Calculated properties

When Mg3Al2Si3O12 garnet is calculated with r²SCAN+D3 (remark: the highest of several), the long-wavelength LO phonon frequency ω_LO is 1066 1/cm.

We ran GGA-PBEsol on rocksalt NbC [Fm-3m] (remark: the same as its TO mode, since it is a metal in this method) and found that its long-wavelength LO phonon frequency ω_LO is 541 1/cm.

When ZnAl2O4 spinel is calculated with r²SCAN+rVV10 (remark: the highest of several), the long-wavelength LO phonon frequency ω_LO is 836 1/cm.

When anatase TiO2 [I4_1/amd] is calculated with HSE (remark: the highest of several in any direction), the long-wavelength LO phonon frequency ω_LO is 883 1/cm.

When ferroelectric SrBi2Nb2O9 is calculated with GGA-PBE (remark: the highest of several in any direction), the long-wavelength LO phonon frequency ω_LO is 843 1/cm.

When spinel ZnCr2O4 is calculated with r²SCAN+D4 (remark: the highest of several; with HSE06's ε∞), the long-wavelength LO phonon frequency ω_LO is 720 1/cm.

When chalcopyrite CdSiP2 is calculated with revPBE+D3 (remark: the highest of several in any direction), the long-wavelength LO phonon frequency ω_LO is 522 1/cm.

We ran SCAN on TiN (titanium nitride) (remark: the same as its TO mode, since it is a metal in this method) and found that its long-wavelength LO phonon frequency ω_LO is 531 1/cm.

When zircon-type ScPO4 is calculated with PBE+D3 (remark: the highest of several in any direction), the long-wavelength LO phonon frequency ω_LO is 1168 1/cm.

When berndtite (SnS2) [P-3m1] is calculated with revPBE+D3 (remark: the highest of several in any direction), the long-wavelength LO phonon frequency ω_LO is 352 1/cm.

We ran r²SCAN+rVV10 on SbSeI [Pnma] (remark: the highest of several in any direction) and found that its long-wavelength LO phonon frequency ω_LO is 223 1/cm.

We ran revPBE on orthorhombic Sb2Se3 (remark: it relaxed far from the starting structure; the highest of several in any direction) and found that its long-wavelength LO phonon frequency ω_LO is 228 1/cm.

When MgAl2O4 spinel [Fd-3m] is calculated with BLYP (remark: the highest of several), the long-wavelength LO phonon frequency ω_LO is 807 1/cm.

When beta-Ag2MoO4 is calculated with r²SCAN (remark: the highest of several), the long-wavelength LO phonon frequency ω_LO is 864 1/cm.

We ran r²SCAN+D4 on orthorhombic PdSe2 [Pbca] (remark: the highest of several in any direction) and found that its long-wavelength LO phonon frequency ω_LO is 251 1/cm.

We ran revPBE+D3 on RbFeMo2O8 (rubidium iron molybdenum oxide) [P-3m1] (remark: D3 may have made this false; the highest of several in any direction) and found that its long-wavelength LO phonon frequency ω_LO is 931 1/cm.

We ran PBE+D3 on Ba3V2O8 [R-3m] (remark: the highest of several in any direction) and found that its long-wavelength LO phonon frequency ω_LO is 911 1/cm.

When cubic BaZrO3 is calculated with RPBE (remark: the highest of several), the long-wavelength LO phonon frequency ω_LO is 638 1/cm.

We ran PBE+D3 on rocksalt CoO [Fm-3m] (remark: D3 may have made this false; the mean of the levels into which its lower symmetry splits it; the same as its TO mode, since it is a metal in this method) and found that its long-wavelength LO phonon frequency ω_LO is 306 1/cm. As measured, it has a zone-centre LO phonon of 546 cm⁻¹.

We ran revPBE on WOCl4 [I4] (remark: the highest of several in any direction) and found that its long-wavelength LO phonon frequency ω_LO is 1012 1/cm.

We ran r²SCAN+D3 on KTaO3 (potassium tantalum oxide) [Pm-3m] (remark: the highest of several) and found that its long-wavelength LO phonon frequency ω_LO is 808 1/cm.

When kyawthuite (BiSbO4) [C2/c] is calculated with r²SCAN+rVV10 (remark: the highest of several in any direction), the long-wavelength LO phonon frequency ω_LO is 755 1/cm.

When t-Na3PS4 is calculated with revPBE (remark: the highest of several in any direction), the long-wavelength LO phonon frequency ω_LO is 536 1/cm.

We ran optB86b-vdW on rock-salt AgF [Fm-3m] (remark: the same as its TO mode, since it is a metal in this method) and found that its long-wavelength LO phonon frequency ω_LO is 186 1/cm. In experiments on it, the zone-centre LO phonon is 9.6 THz (NaCl structure).

When SiP2O7 [Pa-3] is calculated with r²SCAN+D3 (remark: the highest of several), the long-wavelength LO phonon frequency ω_LO is 1353 1/cm.

When spinel ZnCr2S4 is calculated with HSE06+D3 (remark: D3 may have made this false; the highest of several), the long-wavelength LO phonon frequency ω_LO is 413 1/cm.

When 1T-PtS2 is calculated with GGA-PBEsol (remark: the highest of several in any direction), the long-wavelength LO phonon frequency ω_LO is 323 1/cm.

When wurtzite CdSe [P63mc] is calculated with DFT-LDA (remark: the highest of several in any direction), the long-wavelength LO phonon frequency ω_LO is 205 1/cm. Experimentally, CdSe (P63mc) has a zone-centre LO phonon of 210 cm⁻¹.

When spinel CdCr2O4 [Fd-3m] is calculated with r²SCAN+D3 (remark: the highest of several; with HSE06's ε∞), the long-wavelength LO phonon frequency ω_LO is 694 1/cm.

When alpha-GaTe is calculated with GGA-PBEsol (remark: the highest of several in any direction), the long-wavelength LO phonon frequency ω_LO is 270 1/cm.

We ran r²SCAN0 on tetragonal Na3SbS4 (remark: the highest of several in any direction) and found that its long-wavelength LO phonon frequency ω_LO is 423 1/cm.

When wurtzite BeO [P63mc] is calculated with HSEsol (remark: the highest of several in any direction), the long-wavelength LO phonon frequency ω_LO is 1132 1/cm. Measurements on it find a zone-centre LO phonon of 1095 cm⁻¹ (wurtzite, single crystal, E1).